Calculated properties

According to LDA, Hg on the Tl site in a sheet of CaTlI3 (1 in 6) (remark: doubtful: it includes the strain energy of another functional's geometry) has a substitution energy of 1.83 eV.
At the AM05 level, P on the O site (site 4 of 4) in monoclinic YScTa2O8 [C2] (1 in 16) (remark: doubtful: it includes the strain energy of another functional's geometry) shows a substitution energy of 7.34 eV.
According to AM05, Cd on the Mg site in tetragonal MgIn2Po4 [I-4] (1 in 5) (remark: doubtful: it includes the strain energy of another functional's geometry) has a substitution energy of 0.72 eV.
According to HSE06, Rh substituting for Nb in LaNbO4 [I41/a] (1 in 8) has a substitution energy of 9.78 eV.
At the r2SCAN+SOC level, Pt on the Ag site in tetragonal Y4AgIn [P4/mmm] (1 in 4) shows a substitution energy of -1.91 eV.
At the r2SCAN+SOC level, P substituting for S (site 2 of 2) in Sc6Se2S3 [C2/m] (1 in 9) shows a substitution energy of 0.51 eV.
At the AM05 level, Zn on the Co site in orthorhombic NbCoB2 [Pnma] (1 in 8) (remark: doubtful: it includes the strain energy of another functional's geometry) shows a substitution energy of 1.57 eV.
At the HSE06 level, In on the Hf site (site 2 of 2) in tetragonal Ba4Hf3S10 [I4/mmm] (1 in 6) (remark: doubtful: it includes the strain energy of another functional's geometry) shows a substitution energy of 5.22 eV.
At the HSE06 level, In on the Si site in trigonal La3CuAl3Si2 [P31m] (1 in 6) shows a substitution energy of 0.64 eV.
According to PBEsol, N on the O site (site 1 of 5) in orthorhombic Sr4Ti4O11 [Pmm2] (1 in 22) has a substitution energy of 3.16 eV.
According to SevenNet-l3i5 (machine-learned potential), Cu on the Zn site (site 2 of 2) in monoclinic Zn3Ta2O8 [C2/c] (1 in 6) has a substitution energy of 2.31 eV.
At the PBEsol level, Ti substituting for V (site 1 of 3) in V6MoRu [P4/mmm] (1 in 24) shows a substitution energy of 0.31 eV.
According to SOGGA, K on the Na site in orthorhombic Na2AgP [Cmcm] (1 in 16) (remark: doubtful: it includes the strain energy of another functional's geometry) has a substitution energy of 0.23 eV.
According to AM05, Cl on the O site (site 1 of 2) in rhombohedral Mg2ScNbO6 [R3] (1 in 24) (remark: doubtful: it includes the strain energy of another functional's geometry) has a substitution energy of 4.38 eV.
At the r2SCAN level, Pb substituting for Sc (site 3 of 4) in Sc4GaAl2N7 [Cm] (1 in 12) shows a substitution energy of 8.43 eV.
At the PET-OMat-S (machine-learned potential) level, Sn substituting for In (11-fold site) in Cu2In3 [P-3m1] (1 in 18) shows a substitution energy of 0.14 eV.